Computed values

compound & symmetry & system & theory & remark & result \\
\hline
the reaction Ti(CH3C(CH3)O)* → Ti* + CH3C(CH3)O* on Si/Ti-terminated C54-TiSi2(131) (axes a < b < c) & - & - & rev-vdW-DF2 & this method missed its lab check & activation barrier from the adsorbed reactant 1.31 eV \\
near-interface Ge dangling bond backed by three Ge, GeO₂ on Ge(001) & - & 0.9 Å into the Ge from interface 1, total charge 0, reaction: Ge-H → bare Ge + H in a nearby bond & RPBE + transition-state theory with a kT/h prefactor & one path at one site in one model; not checked against measurements & log10 of the zero-point-corrected forward rate per second (at 125 °C) -7.2; log10 of the zero-point-corrected forward rate per second (at 400 °C) 1.2; log10 of the zero-point-corrected reverse rate per second (at 125 °C) 5.3; log10 of the zero-point-corrected reverse rate per second (at 400 °C) 8.7 \\
In₂O₃ (amorphous) & - & In atom (bonded to 4 O; 2.78 Å from the defect) at interstitial H (charge -1; as H on metal; nearest metals In at 1.9 Å, In at 2.8 Å, In at 2.8 Å, In at 3.1 Å and In at 3.5 Å) & LAK on r2SCAN geometries & such values missed their lab check, which had only other elements; a learned potential made the glass; usually not the lowest form at this charge; the sign means little, as η is near 1 & quadrupole coupling C_Q of ¹¹⁵In -286 MHz \\
silicon dangling bond with two Si neighbors and one O neighbor, near the interface between Si(001) and HfSiO₄ & - & 0.7 Å into the Si from interface 1, the upper (001) face of Si against HfSiO4, total charge 0, reaction: Si• + H2 → Si-H + H & r2SCAN+rVV10 & one path at one site in one model; the same calculation in HSE06 missed its lab check & reaction energy from separated reactants to separated products 1.08 eV \\
rutile germanium dioxide & - & Al substituting for Ge neighboring Ga substituting for Ge (AlGe–GaGe), lowest formation energy configuration for each q & HSEsol & the supercell may bias an open shell's anisotropy; not checked against measurements & slope of the formation energy with tensile biaxial strain in the (001) plane (charge 0) -69 meV/%; slope of the formation energy with tensile strain under uniaxial stress along [100] (charge 0) -18 meV/% \\
amorphous indium-zinc oxide (1:5 In:Zn) & - & O atom (of a hydroxyl; neighbours Zn at 1.99 Å (which has 5 O), Zn at 2.03 Å (4 O), Zn at 2.15 Å (5 O); H at 0.967 Å; 0.97 Å from the defect) at interstitial H (charge +1; as a hydroxyl; nearest metals Zn at 2.2 Å, Zn at 2.3 Å, Zn at 2.5 Å, Zn at 2.8 Å and Zn at 2.9 Å), smeared by 1 eV, energy axis anchored to the peak position measured for ZnO & LAK with a full core hole on r2SCAN geometries & such values missed their lab check; a learned potential made the glass & peak energy of the O K-edge absorption (5th of 5 peaks) 546.2 eV \\
silica (SiO₂) & No. 92 & low cristobalite, (011)[100] shear, all other stress components relaxed & r2SCAN & - & volume change (at 21% shear strain) -6.2 %; volume change (at 24.5% shear strain) -7.8 %; volume change (at 28% shear strain) -9.4 %; volume change (at 31.5% shear strain) -10.9 %; volume change (at 35% shear strain) -12.2 %; volume change (at 38.5% shear strain) -13.4 % \\
cyclo[CCCH₂CH₂CCHCH₂CH]* + * → cyclo[CCCH₂CH₂CCCH₂CH]* + H* over Ir(100) & - & - & optB88-vdW//rev-vdW-DF2 & not checked against measurements & reaction energy (each species adsorbed separately) -0.48 eV \\
amorphous In-Ga-Zn oxide (In:Ga:Zn = 3:1:1) & - & In atom (bonded to 5 O at 2.07 to 2.28 Å), defect-free, quenched sample 5 & LAK on r2SCAN geometries & such values missed their lab check, which had only other elements; a learned potential made the glass & quadrupole coupling C_Q of ¹¹⁵In 168 MHz \\
the reaction SiH2Cl2* → SiHCl2* + H* on Ni/Si-terminated NiSi(111) precovered with 6.9 Cl per nm² & - & 1.16 nm² cell & harmonic transition-state theory on rev-vdW-DF2 & this method missed its lab check on clean surfaces' barriers; the layer rearranges into a higher form than its reference, and a lower one may exist & log10 of the backward rate constant in s⁻¹ (300 °C, per site at unit coverages) 8.9 \\
amorphous phase of GeSe₂ & - & reaction Ge-Se + NH3 → Ge-NH2 + H-Se of one molecule with one Ge-Se bond, at one typical 2.38 Å bond of the attacked GeSe4 unit, leaving Se shared by 2 Ge with a bond angle of 80°, product-state values & r2SCAN+rVV10 & a learned potential made the glass & Bader charge of the attacked Ge 1.31 e; Bader charge of the leaving Se -0.12 e; Bader charge of the molecule's N -1.32 e; Bader charge of the transferred H -0.05 e \\
ruthenium (Ru) & No. 194 & pair of substitutional aluminum (replacing ruthenium) and interstitial oxygen atoms, 96-site cell, d_pair = 2.90 Å, 3 host neighbors in common, CN(O–Ru) = 4 & r2SCAN & - & change in the relaxation volume on pairing 0.1 Å³; largest displacement of a host atom 0.41 Å; Bader charge of Al 1.96 e; shortest Al-Ru distance 2.61 Å; displacement of Al off the lattice site 0.08 Å; Bader charge of O -0.96 e \\
clean Pt(111) surface & - & Co atom (in C6H5CoO; bonded to 6 C, and to 2 Pt of the surface) of the adsorbed product of the step CoCp(CO)2 → Co(C5H5)(CO)* + CO*, adsorbed at a surface density of 0.94 × 10¹⁴ per cm² & r2SCAN ΔSCF on r2SCAN+rVV10 geometries & not checked against measurements; not fully relaxed in its magnetic state; the product may have lower forms; less sure for a transition metal in a compound & core-level Co 2p3/2 binding-energy shift (relative to Co bonded to 7 C in gaseous CoCp(CO)2, after adding the adsorbate-free surface's work function) -2.06 eV; initial-state part of the Co 2p3/2 shift (relative to Co bonded to 7 C in gaseous CoCp(CO)2, after adding the adsorbate-free surface's work function) 1.34 eV; final-state (screening) part of the Co 2p3/2 shift (relative to Co bonded to 7 C in gaseous CoCp(CO)2, after adding the adsorbate-free surface's work function) -3.40 eV \\
wurtzite gallium nitride & No. 186 & Sc substituting for Ga neighboring Be in an interstitial position (Sc_Ga–Beᵢ), charge +2, atom: Sc with 4 N at 2.05 to 2.16 Å, part of the defect & r2SCAN ΔSCF & such values missed their lab check, which had only other elements & core-level Sc 2p binding-energy shift (relative to Sc on Ga's site at charge 0) 1.11 eV; initial-state part of the Sc 2p shift (relative to Sc on Ga's site at charge 0) 1.16 eV; final-state (screening) part of the Sc 2p shift (relative to Sc on Ga's site at charge 0) -0.05 eV \\
amorphous indium-zinc oxide (1:3 In:Zn) & - & In atom (with a share of the trapped electrons; neighbours O at 2.11, 2.22 and 2.27 Å; nearest metal Zn at 2.72 Å; 1.88 Å from the defect) at an O vacancy holding one H (charge -1; as H on metal; the missing O was bonded to 3 In and 1 Zn; nearest metals Zn at 1.8 Å, In at 1.9 Å, Zn at 2.0 Å, In at 2.8 Å and In at 3.7 Å) & r2SCAN & not checked against measurements; a learned potential made the glass; it may ionize in a larger cell; metals trap two of the electrons, and in HSE06 such forms are almost never as stable as charge +1; includes a lasting rearrangement of the glass; without the cell's charged background, about 0.2 eV higher per unit of positive charge; with the core hole its sign may differ & initial-state In 1s binding-energy shift (relative to its element's mean in the defect-free film) 0.52 eV; initial-state In 1s binding-energy shift (relative to the same atom without the defect) 0.46 eV \\
bixbyite yttrium oxide & - & Ge substituting for Y neighboring Hf substituting for Y (GeY–HfY), charge 0, on the Y site with 6 O at 2.28 Å and the Y site with 6 O at 2.25 to 2.33 Å, atom: O with 1 Hf at 2.09 Å and 2 Y at 2.20 to 2.21 Å, 2.1 Å from the defect & r2SCAN ΔSCF & such values missed their lab check & core-level O 1s binding-energy shift (relative to the perfect crystal) -0.35 eV; initial-state part of the O 1s shift (relative to the perfect crystal) -0.23 eV; final-state (screening) part of the O 1s shift (relative to the perfect crystal) -0.12 eV \\